Simulation summary

crystal; symmetry; system; method; remark; result
Ge₃SnS₃Te; Amm2; -; PBEsol; doubtful: it relaxed to a cell whose proportions differ from the given one's by over 8%; formation energy -0.22 eV per atom
Bi4SiSe8; F-43m; -; SevenNet-0 (machine-learned potential); -; "shear modulus (Hill average) 3.95 GPa; Young's modulus (Hill average) 11.26 GPa; elastic constant C11 29.30 GPa; elastic constant C12 22.45 GPa; elastic constant C44 4.35 GPa; Poisson's ratio (Hill average) 0.424"
B₃AlSb₃As; Pmm2; -; r2SCAN+rVV10; doubtful: the gap is so narrow that the bands may be crossed or inverted; computed smallest direct gap 0.037 eV
WTeO₆; R-3; -; HLE17; -; median energy of the optical transitions 4.554 eV
Fe₂Pd₃Ni₃; Pmmm; -3% biaxial strain in the (001) plane; PBEsol; -; "energy relative to the unstrained cell 20.34 meV/atom; mean in-plane stress, positive in tension -9.139 GPa"
TaMoCo₃Ni₃; Amm2; -; HSE06; -; volume 11.4 Å³ per atom
Nb₂VSnSe₈; P3m1; -; TM; -; magnetic moment 0.10 μB per atom
CsKTl₂Se₄; I4; -; r²SCAN; -; electron effective mass 0.38 electron masses
Zr₂Pt₂GaBi; I-42d; +1% biaxial strain in the (110) plane; r2SCAN+D3(BJ)-ATM; -; "hole mass (harmonic mean over directions) 0.428 m_e; energy relative to the unstrained cell 3.031 meV/atom; mean in-plane stress, positive in tension 2.253 GPa"
Li3ScAs2; P-3m1; -; HSE06; -; "elastic constant C33 123.7 GPa; elastic constant C44 52.01 GPa; Poisson's ratio (Hill average) 0.178; longitudinal speed of sound in a polycrystal 5.881 km/s; transverse speed of sound in a polycrystal 3.681 km/s; elastic Debye temperature 480.5 K"
Ge₂Si₇C; Imm2; -; HSE06; -; computed smallest direct gap 0.500 eV
Al3LuSc2O9; P3m1; -; MACE-MPA-0 (machine-learned potential); -; lowest optical phonon at the zone centre (negative if imaginary) 24.09 cm⁻¹